Simulation summary

compound; symmetry; case; method; remark; result
La2PdSb2; P63mc; (0001) surface, ending in half a plane of La over Sb, La and Pd; r²SCAN+rVV10; -; work function φ 1.69 eV
delta-Sb2Te; -; dilute limit of Ti doping; r²SCAN+rVV10; it replaces Sb; "solution energy referenced to the solute chemical potential at saturation 0.61 eV; volume change of the host lattice -9.5 Å³ per solute atom; μ_solute 1.0 μ_B"
Bi6SeO12; R-3; interstitial Bi; r²SCAN with HSE06 band edges; further charges may be stable; emission FWHM at 300 K for electron capture in charge state +2 0.50 eV
berlinite (AlPO4); -; hydrogen interstitial (H_i); r²SCAN with HSE06 band edges; -; PL band width W(300 K) for hole capture by the -1 state 1.03 eV
La2Mn2O3Se2; I4/mmm, no. 139; (101) facet, La termination above O, from the bulk band edges; r²SCAN; -; EA 1.58 eV
InSiTe3; C2/m; O on Te's site, site 8j at 0.24 0.17 0.74; r²SCAN+rVV10 with HSE06 band edges; -; "(2+/0) defect level above the top of the valence band 0.48 eV; (2+/0) defect level below the bottom of the conduction band 0.62 eV"
1T-ZrSe2; P-3m1, no. 164; manganese replacing zirconium (Mn_Zr); HSE; -; "(0/-) defect level above the top of the valence band 0.30 eV; (0/-) defect level below the bottom of the conduction band 0.66 eV"
CaYCuTeSe2; Cmcm, no. 63; nitrogen replacing selenium (N_Se), at the allowed chemical potentials that minimize its formation energy; r²SCAN+rVV10 with HSE06 band edges; -; "formation energy at the VBM for charge state 0 2.90 eV; formation energy at the VBM for charge state -1 2.93 eV"
Ti4Al2CN; P-3m1, no. 164; (10-10) facet, Al (out of Ti2Al) termination above 2 Ti (out of Ti2Al) and CN; r²SCAN; -; out-of-plane displacement of outer aluminum atoms (positive away from the slab centre) -0.31 Å
stannite Cu2ZnGeSe4; -; copper antisite on the zinc site (Cu_Zn); r²SCAN with HSE06 band edges; -; "(0/-) defect level above the top of the valence band 0.06 eV; (0/-) defect level below the bottom of the conduction band 0.74 eV"
brownmillerite Sr2In2O5; -; strontium vacancy (V_Sr); r²SCAN with HSE06 band edges; further charges may be stable; emission FWHM at 300 K for electron capture in charge state -1 0.55 eV
RuPSe; P21/c; (010) surface, ending in PSe over Ru; r²SCAN; -; surface energy σ 1.26 J m-2